Calculated properties

r2SCAN molecular dynamics predicts that the recoil ejection of AlCl from the surface of Cl-modified Al(111) (7.3 Cl nm⁻² added to the bare surface) (kick along the outward normal to the group fragment of 1 Al and 1 Cl as a whole with ligands that it shared with its neighbours, which has 8 Al-Al and 1 Cl-Al bonds to the surface and whose Al lies 5.72 Å below the highest atom, 0.83 nm² cell at 0 K, one trajectory after a recoil of 3.503 eV) has a rise of the fragment of 1 Al and 1 Cl (at 16.35 fs) of 0.52 Å, a rise of the fragment of 1 Al and 1 Cl (at 33.79 fs) of 1.03 Å, a rise of the fragment of 1 Al and 1 Cl (at 52.54 fs) of 1.52 Å, a rise of the fragment of 1 Al and 1 Cl (at 76.33 fs) of 2.06 Å, a rise of the fragment of 1 Al and 1 Cl (at 100.95 fs) of 2.54 Å and a rise of the fragment of 1 Al and 1 Cl (at 132.11 fs) of 3.03 Å.